DFT results

## Bi$_2$I$_5$Cl in Cm
a fit to the RPA's screening (on r2SCAN's bands) results
screening parameter: 1.09 Å⁻¹

## Y$_2$OS$_2$ in P2$_1$/c
r2SCAN, of the electrons alone, at long wavelengths results
refractive index (RI): 2.395
n$_{max}$ − n$_{min}$: 0.082

## antifluorite lithium sulfide in Fm$\bar{3}$m, gap: HSE06, wavelength: 589, thickness: 500
r2SCAN with independent particles and HSE06's gap results
IPA optical dielectric constant: 3.76

## GaOCl in Pca21
r2SCAN, of the electrons alone results
n$_{max}$ − n$_{min}$: 0.066
refractive index (RI): 1.692

## BeZnK$_4$O$_4$ in I222
r²SCAN results
formation energy with respect to competing phases: 48 meV/atom

## hexagonal GaInO$_3$
HSE06 results
calculated minimum direct energy gap: 3.54 eV
calculated density: 6.73 g cm⁻³
measured: GaInO3 (β-Ga2O3 type, C2/m): band gap 3.3 eV (approximate)

## SnCs$_2$GeI$_6$ in Cm
r2SCAN with spin-orbit coupling results
r²SCAN conduction-band-edge Rashba constant: 2.25 eV Å
r²SCAN single-axis weight of the spin polarisation at the bottom of the conduction band: 82 %
overall proportion of CBM spin polarization along one axis from r2SCAN: 70 %
ΔE$_{valley}$ (VBM, r2SCAN): 0.000 meV

## delta-ULu$_6$O$_{12}$
r²SCAN results
formation enthalpy: -3.8 eV per atom

## NiRe$_3$ in P6$_3$/mmc
PBEsol results
resistivity anisotropy ρ$_{max}$/ρ$_{min}$: 1.26
e-ph-limited resistivity at room temperature, minimised over current direction: 7.71 μΩ-cm
square-wire resistivity ρ (w = 8 nm, T = 300 K): 15.1 μΩ-cm

## PdRh$_4$Mg$_2$B$_2$As in P4/mbm
PBEsol, quasi-harmonic to first order results
direction-averaged linear CTE at room temperature from PBEsol: 10.8 ×10⁻⁶ K⁻¹
PBEsol mean coefficient of linear thermal expansion (CLTE) between 300 and 1000 K: 11.8 ×10⁻⁶ K⁻¹
mode-averaged Grüneisen parameter at room temperature calculated with the PBEsol functional: 2.04
isochoric thermal pressure coefficient at room temperature calculated with the PBEsol functional: 5.88 MPa/K

## Al$_9$Fe$_2$Ba in P6/mmm
r²SCAN results
max. atomic moment: 1.19 μ_B
J$_s$: 0.00 T
abs(P(E$_F$)): 0.0 %
energy advantage of parallel spin alignment over the best alternative arrangement: -29 meV per magnetic atom

## FeYSi$_2$ in P2$_1$/m
r²SCAN results
net magnetization: 0.0 μB/atom

## CrRh2Zn in Fm-3m
PBE results
formation enthalpy: -0.2 eV per atom

## Ba2SrTeO6 in R-3
r²SCAN results
average electron effective mass: 0.49 m_e

## PtNbCa in F$\bar{4}$3m
r²SCAN results
width of the energy window where the principal components of Re ε differ in sign: 0.00 eV
CIELAB chroma: 11
L* colour parameter: 77
redness (a*): -1
color coordinate b*: 11
smallest eigenvalue of the plasma frequency tensor: 2.01 eV

## Tl$_2$BaSb$_2$ in P$\bar{6}$m2
r2SCAN+rVV10 results
net magnetization: 0.0 μB/atom

## PdMoNb$_6$ in R$\bar{3}$m
r2SCAN+rVV10 results
volume-normalized absorption cross-section of a small spherical particle in water, averaged over λ = 700–1350 nm: 2.7 μm² per μm³
volume-normalized absorption cross-section of a small spherical particle in water, averaged over λ = 400–700 nm: 11.7 μm² per μm³

## NdYSbTe3 in Pmm2
r²SCAN results
volume: 30 Å^3/atom

## Pd5Bi3 in P63/mcm
PBE results
volume: 21 Å^3/atom

## CaC (calcium monocarbide) in C2/m
anisotropic Eliashberg theory in PBEsol results
T$_c$ (aniso. Eliashberg): 0.2 K

## CsVN2 in Fd-3m
r²SCAN results
volume: 18 Å^3/atom

## WK$_4$GeP$_4$ in I222
r2SCAN+rVV10 results
volume: 29 Å^3/atom

## TaBaO$_3$ in Pm$\bar{3}$m
PBEsol results
calculated density: 9.02 g cm⁻³
density of states at the Fermi energy: 0.23 per eV per atom

## Li3B2 in I41/amd
r²SCAN results
calculated electronic band gap: 0.0 eV